{"compound": "amorphous In-Zn-O with In:Zn = 1:2", "system": "Zn atom (bonded to 5 O; 3.18 Å from the defect) at an O vacancy (charge +2; the missing O was bonded to 2 In and 2 Zn; nearest metals Zn at 2.3 Å, Zn at 2.3 Å, In at 2.7 Å, In at 3.0 Å and Zn at 3.0 Å)", "method": "DFT-r2SCAN", "remark": "such values missed their lab check; a learned potential made the glass", "quadrupole coupling C_Q of ⁶⁷Zn [MHz]": 18.7, "field-gradient asymmetry η": 0.49}
{"compound": "amorphous Ga-Zn-O with Ga:Zn = 1:2", "system": "Zn atom (bonded to 4 O; 2.62 Å from the defect) at an O vacancy holding two H (charge +2; as one H on metal and a hydroxyl; the missing O was bonded to 2 Ga and 1 Zn; nearest metals Ga at 1.9 Å, Ga at 1.9 Å, Ga at 2.9 Å, Zn at 3.0 Å and Zn at 3.3 Å)", "method": "LAK on r2SCAN geometries", "remark": "such values missed their lab check; a learned potential made the glass; the sign means little, as η is near 1", "quadrupole coupling C_Q of ⁶⁷Zn [MHz]": 28.5}
{"compound": "amorphous In-Zn-O with In:Zn = 1:5", "system": "Zn atom (bonded to 4 O; 3.62 Å from the defect) at an O vacancy (charge +2; the missing O was bonded to 4 Zn; nearest metals Zn at 1.7 Å, Zn at 2.4 Å, Zn at 2.7 Å, Zn at 2.9 Å and In at 3.1 Å)", "method": "HSE06 on r2SCAN geometries", "remark": "such values missed their lab check; a learned potential made the glass; includes a lasting rearrangement of the glass", "quadrupole coupling C_Q of ⁶⁷Zn [MHz]": 23.2}
{"compound": "amorphous Ga-Zn-O with Ga:Zn = 1:5", "system": "Zn atom (bonded to 3 O; to 4 O without the defect; 2.27 Å from the defect) at an O vacancy (charge +2; the missing O was bonded to 4 Zn; nearest metals Zn at 2.3 Å, Zn at 2.4 Å, Zn at 2.6 Å, Zn at 3.3 Å and Zn at 3.4 Å)", "method": "DFT-r2SCAN", "remark": "such values missed their lab check; a learned potential made the glass", "quadrupole coupling C_Q of ⁶⁷Zn [MHz]": 54.3, "field-gradient asymmetry η": 0.06}
{"compound": "amorphous Ga-Zn-O with Ga:Zn = 2:1", "system": "Zn atom (with a share of the trapped electrons; neighbours O at 1.98, 2.04 and 2.09 Å; nearest metal Ga at 2.35 Å; 1.25 Å from the defect) at an O vacancy with one H 4.1 Å away (charge -1; as H on metal; the missing O was bonded to 2 Ga and 1 Zn; the metals nearest to the vacant site are Zn at 1.3 Å, Ga at 1.4 Å, Ga at 2.5 Å, Ga at 3.3 Å and Ga at 3.7 Å)", "method": "DFT-r2SCAN", "remark": "such values missed their lab check; a learned potential made the glass; metals trap two of the electrons; includes a lasting rearrangement of the glass", "quadrupole coupling C_Q of ⁶⁷Zn [MHz]": -25.8, "field-gradient asymmetry η": 0.35}
{"compound": "amorphous oxide with a metal composition of In:Ga:Zn = 1:3:6", "system": "Zn atom (bonded to 4 O; 2.77 Å from the defect) at interstitial H (charge +1; as a hydroxyl; nearest metals Zn at 2.2 Å, Zn at 2.4 Å, Ga at 2.4 Å, In at 2.7 Å and Zn at 2.8 Å)", "method": "DFT-r2SCAN", "remark": "such values missed their lab check; a learned potential made the glass", "quadrupole coupling C_Q of ⁶⁷Zn [MHz]": -15.2, "field-gradient asymmetry η": 0.80}
{"compound": "amorphous In-Ga-Zn oxide (In:Ga:Zn = 1:1:4)", "system": "Zn atom (bonded to 4 O at 1.91 to 2.09 Å), defect-free, quenched sample 5", "method": "LAK on r2SCAN geometries", "remark": "such values missed their lab check; a learned potential made the glass", "quadrupole coupling C_Q of ⁶⁷Zn [MHz]": 47.5}
{"compound": "amorphous oxide with a metal composition of In:Ga:Zn = 2:1:3", "system": "Zn atom (bonded to 4 O at 1.93 to 1.99 Å), defect-free, melt-quenched sample 3", "method": "LAK on r2SCAN geometries", "remark": "such values missed their lab check; a learned potential made the glass", "quadrupole coupling C_Q of ⁶⁷Zn [MHz]": 25.7}